{"formula": "ScPtAl", "sg": "Pnma", "case": "(001) surface, 15.0 Å film", "xc": "SevenNet-l3i5 (machine-learned potential)", "γ_surf [J m⁻²]": 1.25}